formula & symmetry & theory & bulk modulus [GPa] \\
\hline
antiperovskite Sr3SnO & Pm-3m & GGA-PBE & 44 \\